{"formula": "In5Pb3", "sg": "P4/mmm, #123", "xc": "r²SCAN", "real permittivity ε′ at 633 nm": -33, "Im(ε) at 633 nm": 22}